Within DFT-PBEsol, a neutral Al antisite on the Fe site in AlFeLa2O6 [R-3, No. 148] (40-site supercell) (remark: not the ground state) is found to have a net magnetic moment of the simulation cell (spin only) of 15 μB and a maximum local spin moment of 3.879 μB.
Within DFT-PBEsol, Hf substituting for La in LaNiO3 [R-3c] (1 in 8) (remark: doubtful) is found to have a substitutional energy of 0.60 eV.
Zn3Al3Y4 [Amm2, No. 38] was studied in PET-MAD-S 1.6 (machine-learned potential), where its cell volume per atom equals 21.9 Å³ per atom.
Within SCAN+rVV10, Bi2RuLiO6 [R3, No. 146] (remark: not the ground state) is found to have a maximum local spin moment of 1.933 μB.
Within TM, the (100) facet of In2AgNi [Imm2, No. 44] (8.8 Å thick layer) (remark: doubtful: it includes the strain energy of another functional's geometry) is found to have an E_surf of 1.18 J/m^2.
Ga3N2P [P3m1, No. 156] was studied in DFT-HSE06, where its calculated energy gap equals 0.00 eV.
Within DFT-r2SCAN, the (010) facet of In4NP2As [Cm, No. 8] (6.0 Å thick layer) is found to have an E_vac − E_CBM of 4.35 eV.
Within DFT-PBEsol, PtCo5MoTa [P1, No. 1] is found to have an electronic DOS in a window of about ±0.4 eV centered on the Fermi energy of 0.837 states/eV per atom, a spin polarisation near the Fermi level of -9.20 % and a maximum local spin moment of 0.524 μB.